Computed values

Within r2SCAN+rVV10, SrKCsI4 (No. 107) is found to have an electron mass (in the ab plane) of 0.38 m_e and an electron mass (along c) of 0.46 m_e.